Calculated properties

With ωB97M-V//r2SCAN+rVV10, we obtain for TiI4 adsorbed on a free monolayer of MoS2 (coverage 0.72 per nm², intact) (remark: not checked against measurements) an Ead (negative values indicate attraction to the surface) of -0.70 eV.
With optB88-vdW//rev-vdW-DF2, we obtain for the reaction MoCp(CO)2* → MoCp(CO)* + CO* on Mo(110) (remark: this method puts whole depositions too far uphill; close to its periodic image, so may depend on the cell's size) a ΔE_rxn (species adsorbed separately) of 0.88 eV.
With PBEsol on rescaled r2SCAN geometries (VASP), we obtain for F interstitial at the (111) intrinsic stacking fault in Al (aluminium) (#225) (ΔE = E(site) − E(most stable bulk site)) (remark: not checked against measurements) a site energy ΔE for 4-fold Al coordination, 2.9 Å from the central plane of the planar defect of -0.013 eV.
Calculations on one B atom replacing one Si atom at the (5,3)-type triple Shockley SF on (0001) in SiC (carborundum) (#186) (polytype 4H, Zhdanov numbers along the outward normal of the Si face, net charge -1) with HSE06 on r2SCAN geometries (VASP) (remark: not checked against measurements; uncertain by about 0.01 eV from the potential step across the fault) yield a segregation energy (on the site nearest the fault plane, negative if bound, from the bulk's hexagonal site, from the side of the polar fault on which the guest's energy is lower) of 0.112 eV and a segregation energy (on the lowest site near the fault, negative if bound, from the bulk's hexagonal site, from the side of the polar fault on which the guest's energy is lower) of 0.064 eV.
Calculations on the gas-phase dissociation SeMe2⁺ → SeMe + CH3⁺ with ωB97M-V//ωB97X-D3(BJ) (remark: not checked against measurements) yield an energy of dissociation at 0 K of 4.11 eV.
Calculations on a defect pair of an interstitial F atom and a Zn substitutional in Si (elemental silicon) (charge 0, spin 1/2, about Cs symmetry, nucleus: Si with 4 Si at 2.35 to 2.36 Å, 6.09 Å from the atom with the most spin, mean of 2 alike) with DD-PBE0 on HSE06 geometries (remark: the isotropic part lacks core polarization) yield an isotropic hyperfine constant a(²⁹Si) of -8.13 MHz and a ²⁹Si anisotropic hyperfine parameter b (with A∥ = a + 2b) of -3.50 MHz.
With HSE06 ΔSCF on r2SCAN geometries, we obtain for an O atom (neighbours Zn at 1.87 Å (which has 3 O), Ga at 1.87 Å (5 O), In at 2.08 Å (5 O); 2.66 Å from the defect) at an O vacancy holding one H (charge +1; as H on metal; the missing O was bonded to 3 In and 1 Zn; nearest metals Zn at 2.0 Å, In at 2.2 Å, In at 2.5 Å, In at 2.5 Å and In at 3.6 Å) in amorphous multicomponent oxide with In, Ga and Zn cations in a mole ratio of 3:1:2 (remark: not checked against measurements; a learned potential made the glass; without the cell's charged background, about 0.2 eV higher per unit of positive charge) a ΔEB(O 1s) with respect to the pristine-film O average of 0.06 eV.
With optB88-vdW//r2SCAN+rVV10, we obtain for the reaction Mo(C6H6)2 → C12H11Mo* + H* (by C-H scission, on the surface's metal atoms) at a full inhibitor layer of acetylacetone (enol) (bound by Hacac → C5H7O2* + ½ H2; 3.4 per nm²) on clean TiN(100) surface (simulation cell cross-section 1.78 nm²) (remark: not checked against measurements; a structure isn't fully relaxed; from a constrained structure, not a true saddle) a ΔETS (vs. separated reactants) of 4.62 eV and a transition-state destabilization by the inhibitor (positive if raised), inhibited minus uninhibited surface at their respective best sites of 4.31 eV.